First-principles data

PBE0 predicts that CdAl$_2$SnO$_6$ [P-3m1] (+0.75% biaxial strain in the (0001) plane) has a calculated E$_g$ of 1.06 eV.
HSE06@PBE gives MgCdZnSe$_3$ [P3m1] a calculated E$_g$ of 2.01 eV.
r2SCAN gives NaLaTi$_2$O$_6$ (sodium lanthanum titanate) [I-42m] a calculated E$_g$ of 2.51 eV.
LAK gives MoTiCN [P4/mmm] a calculated E$_g$ of 0.00 eV.
HSE06@PBE gives HfZr3O8 [Pmm2] (+2% biaxial strain in the (100) plane) a calculated E$_g$ of 6.14 eV.
HSEsol gives Cu3In2GaO6 [P-3m1] a calculated E$_g$ of 1.71 eV.
HSE06 gives Pb$_2$HfTiO$_6$ [R3m] a calculated E$_g$ of 3.78 eV.
GW (G0W0 from PBEsol) predicts that ZrSiO4 [F-43m] (-1.5% biaxial strain in the (110) plane, other dimensions held) has a calculated E$_g$ of 7.22 eV. When unstrained ZrSiO4 (body-centred tetragonal, I41/amd) is measured, the band gap is 6.5 eV (approximate).
HSE06@PBE predicts that WMoSe2Te2 [P3m1] (at 1.5 GPa) has a calculated E$_g$ of 0.89 eV.
PBEsol predicts that Lu$_3$InN$_4$ [I4/mmm] has a calculated E$_g$ of 0.59 eV.
PBEsol predicts that TiGeN$_2$O [Cm] has a calculated E$_g$ of 2.09 eV.
PBE0 gives LaYTa2O8 [P2] a calculated E$_g$ of 6.26 eV.
r2SCAN gives cobalt pentlandite (Co$_9$S$_8$) (+0.75% biaxial strain in the (110) plane) a calculated E$_g$ of 0.00 eV. In the lab, unstrained Co9S8 (Fm-3m) shows a band gap of 0 eV (metallic, no gap).
SCAN gives glaserite-type K$_3$NaSe$_2$O$_8$ [P-3m1] (+1.5% uniaxial strain along [1-100]) a calculated E$_g$ of 4.49 eV.
LDA gives Ni$_6$Ge$_2$P [P-62m] (-1% biaxial strain in the (0001) plane) a calculated E$_g$ of 0.00 eV.
HSE06 predicts that a two-dimensional crystal of ZrWSe$_4$ has a calculated E$_g$ of 0.00 eV.
LDA predicts that zinc-blende GaP [F-43m] (on the lattice of AlP) has a calculated E$_g$ of 1.44 eV. In the lab, unstrained GaP (cubic, F-43m) shows a band gap of 2.26 eV (300 K).
PBE0@PBE gives HgZn$_3$S$_3$Se [P3m1] a calculated E$_g$ of 2.50 eV.
HSE03 gives CuZnO$_2$ [P-4m2] a calculated E$_g$ of 0.00 eV.
PBEsol predicts that Li$_2$AgHF$_2$ [P-3m1] has a calculated E$_g$ of 0.00 eV.
PBEsol gives Si$_2$GeSn [Pmm2] (+3% uniaxial strain along [001]) a calculated E$_g$ of 0.00 eV.
LDA gives TaWSi$_4$ [Cmmm] a calculated E$_g$ of 0.00 eV.
PBE predicts that Cs$_3$KAg$_2$Sb$_2$ [Pm] (+3% biaxial strain in the (001) plane, other dimensions held) has a calculated E$_g$ of 0.95 eV.
HSE06 predicts that arsenopyrite (iron sulfarsenide) (+6.75% shear strain between [100] and [010]) (remark: doubtful: the step to a band edge, which was taken from another method's bands, may not hold here) has a calculated E$_g$ of 1.48 eV. Experiment gives unstrained FeAsS (P21/c) a band gap of 0.78 eV.
PBE predicts that Mg$_2$CdZnO$_4$ [P4mm] has a calculated E$_g$ of 0.45 eV.
PBE predicts that Y2PbSnO6 [R32] has a calculated E$_g$ of 1.17 eV.
PBE predicts that rhombohedral antimony (+1.5% uniaxial strain along [0001], other dimensions held) has a calculated E$_g$ of 0.00 eV. Experiment gives unstrained Sb (amorphous) a band gap of 0.1 eV.
PBEsol gives CaSrZr$_2$O$_6$ [Cmmm] a calculated E$_g$ of 3.23 eV.
r2SCAN gives B$_4$Sb$_3$P [P-43m] a calculated E$_g$ of 0.94 eV.
PBE gives TiCo$_2$Ga [P4/mmm] (on the lattice of TiCo2Al) a calculated E$_g$ of 0.00 eV.
LDA (VWN) gives La3YO6 [R-3] (-2% biaxial strain in the (0001) plane) a calculated E$_g$ of 3.59 eV.
r2SCAN gives Pb$_2$HfSnO$_6$ [I4/m] a calculated E$_g$ of 2.84 eV.